Calculated properties

Q: What does r2SCAN+SOC give for a (11-20) slab of ordered HgSe$_{0.5}$Te$_{0.5}$ (P3m1) (slab thickness = 6.7 Å) (remark: doubtful: it includes the strain energy of another functional's geometry)?
A: The E$_{surf}$ is 0.12 J/m2.

Q: What does PET-OMat-S (machine-learned potential) give for a (010) slab of ordered Ga$_{0.75}$Al$_{0.25}$As (Cm) (slab thickness = 4.1 Å)?
A: The E$_{surf}$ is 0.45 J/m2.

Task: estimate the rigid-ion Morse (force field) result for a (100) slab of zirconium dioxide (P4$_{2}$/nmc) (slab thickness = 7.2 Å) (remark: doubtful).
Answer: E$_{surf}$ 2.43 J/m2
Experiment gives ZrO2 (tetragonal, P42/nmc) a mean surface energy of 0.9 J/m² (powder, nanostructure, surface enthalpy, nanocrystalline, area from XRD crystallite size, oxide melt solution calorimetry).

Task: estimate the WC result for a (100) slab of LiFeP (P4/nmm) (slab thickness = 7.3 Å) (remark: doubtful: it includes the strain energy of another functional's geometry).
Answer: E$_{surf}$ 1.84 J/m2

Task: estimate the PBEsol+D3 result for a (100) slab of barium disulfide (Cmmm) (slab thickness = 8.6 Å) (remark: doubtful: it includes the strain energy of another functional's geometry).
Answer: E$_{surf}$ 0.86 J/m2

Task: estimate the DFT-LDA result for a (100) slab of dicobalt carbide (Pnnm) (slab thickness = 4.3 Å) (remark: doubtful: it includes the strain energy of another functional's geometry).
Answer: E$_{surf}$ 3.00 J/m2

Q: What does DFT (PBE) give for the (010) surface of TaNbAsP (Imm2) (8.5 Å film)?
A: The E$_{surf}$ is 2.52 J/m2.

Task: estimate the PBE+D3 result for a (010) slab of In$_{3}$AsSb$_{2}$ (Imm2) (slab thickness = 20.7 Å).
Answer: E$_{surf}$ 0.51 J/m2

Task: estimate the PET-OMat-S (machine-learned potential) result for a (110) slab of Co$_{2}$PtAl (Pmmm) (slab thickness = 4.3 Å).
Answer: E$_{surf}$ 1.42 J/m2

Q: What does PET-OMat-S (machine-learned potential) give for a (010) slab of W$_{3}$Ge$_{2}$Si$_{4}$ (Fmm2) (slab thickness = 13.9 Å)?
A: The E$_{surf}$ is 1.62 J/m2.

Q: What does DFT-LDA give for the (0001) surface of VGe2 (P6222) (10.9 Å film) (remark: doubtful: it includes the strain energy of another functional's geometry)?
A: The E$_{surf}$ is 1.90 J/m2.

Task: estimate the DFT-LDA result for the (001) surface of Ti2VC3 (Immm) (9.0 Å film) (remark: doubtful: it includes the strain energy of another functional's geometry).
Answer: E$_{surf}$ 4.13 J/m2